Computed values

Task: estimate the r2SCAN+rVV10 result for a (10-1)-oriented surface of monoclinic SnBeLi2Te4 (Pm) (remark: perhaps lowered by a distortion).
Answer: surface energy 0.40 J m⁻²

Q: What does r2SCAN with the gap of G0W0@r2SCAN, with independent particles give for Y3Ta3OsIr4PtSb6 (Pmm2) (gap: G0W0, wavelength: 365, period: 100, width: 30, height: 150)?
A: The n (film, λ = 365 nm) is 3.68 and the film extinction coefficient at 365 nm is 2.52.

In experiments on Mg2SiO4 (forsterite, Pnma), the thermal conductivity is 5.06 W/(m K) and the thermal conductivity is 5.15 W/(m K) (295 K).
Q: What does Boltzmann equation in PET-MAD, on a structure that the potential relaxed and DFT didn't give for cubic dimagnesium silicate (Fd-3m) (temperature: 300)?
A: The relative coherence contribution to the lattice thermal conductivity at 300 K (BTE, machine-learned potential) is 2.61 %, the Γ_4ph/Γ_total of heat-carrying modes (300 K, BTE, ML potential) is 2.8 %, the Λ at κ_cum/κL = 0.5 (MLP-based phonon BTE, 300 K) is 50.3 nm, the lattice contribution to the a-axis thermal conductivity at 300 K (MLFF + BTE) is 30.17 W/(m·K), the κL along b at 300 K (BTE, MLIP) is 30.17 W/(m·K) and the lattice thermal conductivity along [001] at 300 K obtained by solving the BTE with MLIP force constants is 30.17 W/(m·K).

Q: What does DFT (r2SCAN) give for orthorhombic VTi2C3 (Immm)?
A: The r2SCAN pairing gap variation over the Fermi surface, with spin-orbit correction if any is 58 %, the defect-free London length λL is 52 nm, the intrinsic coherence length ξ0 (r²SCAN, SOC-corrected where applicable) is 108 nm, the λep⟨(ħω)²⟩ in r²SCAN, including any correction for spin–orbit coupling is 1238 meV² and the r2SCAN logarithmically averaged phonon energy ħω_log, with the spin-orbit coupling correction if any is 36.9 meV.